amorphous TiO2 with 4.1×10¹⁴ OH/cm², reaction O-[C6H11]* + MoCl5 → O-MoCl4* + [C6H11]Cl at a full inhibitor layer of 3-hexyne (bound by hexyne + H* → C6H11*; 2.7 per nm²), less one molecule per cell,, cell footprint 1.46 nm² | r²SCAN+rVV10 (remark: an unconfirmed saddle; one patch of a glass that a learned potential made) | reacting C-Cl distance at the transition state: 1.71 Å | reacting Mo-O distance at the transition state: 1.91 Å | reacting C-O distance at the transition state: 2.09 Å | reacting Mo-Cl distance at the transition state: 3.48 Å
amorphous HfO2 with 6.7 OH per nm², reaction O-[C6H11]* + MoCl5 → O-MoCl4* + [C6H11]Cl at a full inhibitor layer of 3-hexyne (bound by hexyne + H* → C6H11*; 2.5 per nm²), 1.19 nm² cell | r²SCAN+rVV10 (remark: an unconfirmed saddle; one patch of a glass that a learned potential made) | reacting C-Cl distance at the transition state: 3.20 Å | reacting Mo-O distance at the transition state: 1.84 Å | reacting C-O distance at the transition state: 2.34 Å | reacting Mo-Cl distance at the transition state: 2.34 Å